DFT results

tetragonal Mg₃Zn₂Se₅ in I4̄m2 (+3% uniaxial strain along [110], other dimensions held) was studied in GGA-PBEsol, where its lowest optical phonon frequency at Γ (imaginary shown as negative) equals 47.45 cm-1, its mean electronic dielectric constant ε_∞ equals 5.714 and its static refractive index n(0) averaged over directions equals 2.390. Within DFT-LDA, cubic Ni₂AuSn in Fm3̄m is found to have a lowest optical phonon frequency at Γ (imaginary shown as negative) of 140.4 cm-1. Within r2SCAN meta-GGA, InAl3AsP3 in Amm2 is found to have a lowest optical phonon frequency at Γ (imaginary shown as negative) of 62.12 cm-1. cubic PtPd₆Ag in Fm3̄m was studied in EAM (force field), where its lowest optical phonon frequency at Γ (imaginary shown as negative) equals 79.70 cm-1. tetragonal CsCl₂ in I4/mmm (-0.5% uniaxial strain along [100]) was studied in GGA-PBEsol, where its lowest optical phonon frequency at Γ (imaginary shown as negative) equals 20.16 cm-1, its mean electronic dielectric constant ε_∞ equals 3.224 and its static refractive index n(0) averaged over directions equals 1.795. rhombohedral MgTl₂Se₄ in R3̄m was studied in PET-OMAD-S+D3(BJ) (machine-learned potential), where its lowest optical phonon frequency at Γ (imaginary shown as negative) equals 21.53 cm-1. tetragonal AgGaI₄ in I4̄ was studied in GGA-PBEsol, where its lowest optical phonon frequency at Γ (imaginary shown as negative) equals 26.98 cm-1, its mean electronic dielectric constant ε_∞ equals 4.727, its static refractive index n(0) averaged over directions equals 2.174 and its n_e − n_o equals 0.077. Within r²SCAN+D3(BJ), SnWMoS6 in Cm is found to have a lowest optical phonon frequency at Γ (imaginary shown as negative) of 44.05 cm-1. α-selenium dioxide was studied in r²SCAN+D3(BJ), where its lowest optical phonon frequency at Γ (imaginary shown as negative) equals 47.65 cm-1. tetragonal zirconium germanate in I4₁/amd (-1% biaxial strain in the (001) plane) was studied in r2SCAN meta-GGA, where its lowest optical phonon frequency at Γ (imaginary shown as negative) equals 93.30 cm-1, its mean phonon thermal conductivity κ_ph at a temperature of 300 K equals 13.85 W/m·K, its κ_L (⊥ c, 300 K) equals 13.32 W/m·K, its c-axis phonon thermal conductivity κ_ph at room temperature equals 14.90 W/m·K and its mean phonon thermal conductivity κ_ph at room temperature, excluding phonon-isotope scattering equals 14.06 W/m·K. trigonal Hg₂Cd₄S₃Se₃ in P3m1 was studied in GGA-PBEsol, where its lowest optical phonon frequency at Γ (imaginary shown as negative) equals 18.55 cm-1. trigonal Ta₂NbMoP₄ in P3m1 was studied in PET-MAD-S 1.6 (machine-learned potential), where its lowest optical phonon frequency at Γ (imaginary shown as negative) equals 97.92 cm-1. Within MACE-MPA-0 (machine-learned potential), CuGa2S4 in I-4 is found to have a lowest optical phonon frequency at Γ (imaginary shown as negative) of 96.15 cm-1. SnSe2 in R-3m (at 4.5 GPa) was studied in vdW-DF3-opt1, where its lowest optical phonon frequency at Γ (imaginary shown as negative) equals 107.7 cm-1. HfSnS2Se2 in C2/m was studied in rVV10, where its lowest optical phonon frequency at Γ (imaginary shown as negative) equals 25.69 cm-1. Within SOGGA, tetragonal CoPd₃ in P4/mmm (-1% biaxial strain in the (001) plane) is found to have a lowest optical phonon frequency at Γ (imaginary shown as negative) of 116.4 cm-1.